Compound, Space group, Case, Functional, Result
As2Sb2Te3, "C2/m, No. 12", -, rVV10, lattice constant a 7.334 Å; lattice constant b 4.243 Å; lattice constant c 13.91 Å; density 6.051 g/cm³; mean distance to the nearest neighbour 2.969 Å; mean distance from Te to its 6 nearest neighbours 3.217 Å
Ta2Fe3Sn, "P63/mmc, No. 194", "In replacing Sn, 1 of 6 replaced", DFT (r2SCAN), lattice constant a 4.961 Å; lattice constant c 8.348 Å; mean distance from the doped site to its 6 nearest neighbours 2.577 Å; change in volume per atom -0.182 %
Ga6NP2As3, C2, -, DFT (PBEsol), lattice constant a 5.403 Å; lattice constant b 16.04 Å; lattice constant c 5.395 Å
Au8Ag, "I4/mmm, No. 139", -, DFT (r2SCAN), lattice constant a 8.722 Å; lattice constant c 4.141 Å; density 17.75 g/cm³; mean distance to the nearest neighbour 2.899 Å; shortest distance between two atoms 2.895 Å
NaInSb, "P1, No. 1", "Sn replacing Sb (8-fold site), 1 of 12 replaced", DFT (r2SCAN), lattice constant a 4.520 Å; lattice constant b 5.952 Å; lattice constant c 7.585 Å; mean distance from the doped site to its 8 nearest neighbours 3.123 Å; change in volume per atom -0.468 %
MgZnSSe, Cm, "P substituting for Se (next to 4 Zn), 16.7% P", DFT (r2SCAN), lattice constant a 14.82 Å; lattice constant b 3.939 Å; lattice constant c 9.595 Å; mean distance from the doped site to its 4 nearest neighbours 2.348 Å; change in volume per atom -1.115 %
Zr5Pb3As, P63/mcm, -, DFT (r2SCAN), lattice constant a 8.752 Å; lattice constant c 6.036 Å
Ru2PtNiAl4, R-3m, -, DFT (r2SCAN), lattice constant a 4.192 Å; lattice constant c 20.57 Å; density 8.976 g/cm³; mean distance to the nearest neighbour 2.516 Å; shortest distance between two atoms 2.504 Å